First-principles data

At the HSEsol level, TiRh7 (Fm-3m) (+3% biaxial strain in the (001) plane) shows a density of states N(E) averaged over approximately EF ± 0.2 eV of 0.824 states/eV per atom, an energy relative to the unstrained structure of 32.39 meV atom⁻¹ and a mean in-plane normal stress in the tension-positive convention of 12.20 GPa.
At the SCAN+rVV10 level, GeSbTe₃ (P2₁/m) (remark: doubtful) shows a density of states N(E) averaged over approximately EF ± 0.2 eV of 0.558 states/eV per atom.